First-principles data

* bare Ni(111), ordered monolayer of the thiol C12H26S (R-SH → RS* + ½ H2, R = dodecyl), 3.85 molecules per nm², 1 per cell: rev-vdW-DF2 (remark: not checked against measurements; uncertain by about 0.2 μB) FM slab spin moment difference, coated minus uncoated -0.5 μB per molecule